First-principles data

Na2AgTlF6 [#146], neutral antisite Tl on the Na sublattice (site 2 of 2), supercell of 30 atoms by vdW-DF3-opt2 -> calculated largest eigenvalue gap in the neighborhood of the Fermi level 1.800 eV, calculated ε(lowest unoccupied) − ε(highest occupied) 0.901 eV
HfGe2Si3N8 [#12], neutral antisite Ge on the Si sublattice (4-fold site), supercell of 56 atoms by HSE -> calculated largest eigenvalue gap in the neighborhood of the Fermi level 2.597 eV, calculated ε(lowest unoccupied) − ε(highest occupied) 2.597 eV
K3WO3F3 [#146], neutral vacancy on the O sublattice, supercell of 30 atoms by HSE -> calculated largest eigenvalue gap in the neighborhood of the Fermi level 3.474 eV, calculated ε(lowest unoccupied) − ε(highest occupied) 2.376 eV [experiment: undoped K3WO3F3 (monoclinic, Cm): band gap = 4.3 eV (298 K)]
GeS2 (germanium disulfide) [#137], Sn-on-S substitution, 1 of 16 replaced by DD-r²SCANH -> calculated largest eigenvalue gap in the neighborhood of the Fermi level 1.644 eV, calculated ε(lowest unoccupied) − ε(highest occupied) 1.644 eV [experiment: undoped GeS2 (phase not stated): band gap = 3.4 eV]
KTaS5 [#14], neutral native S interstitial, supercell of 56 atoms by RS-DDH -> calculated largest eigenvalue gap in the neighborhood of the Fermi level 2.528 eV, calculated ε(lowest unoccupied) − ε(highest occupied) 2.528 eV
Na2CdBr4 [#65], Rb-on-Na substitution, 1 of 8 replaced by DD-RSH-CAM -> calculated largest eigenvalue gap in the neighborhood of the Fermi level 6.093 eV, calculated ε(lowest unoccupied) − ε(highest occupied) 6.093 eV
Cs3GeF7 [#127], K-on-Cs substitution (10-fold site), dopant: K, 16.7% by B3PW91 -> calculated largest eigenvalue gap in the neighborhood of the Fermi level 7.069 eV, calculated ε(lowest unoccupied) − ε(highest occupied) 7.069 eV
Ag3AsS4 [Pmn21] by HSE (remark: doubtful) -> calculated largest eigenvalue gap in the neighborhood of the Fermi level 1.650 eV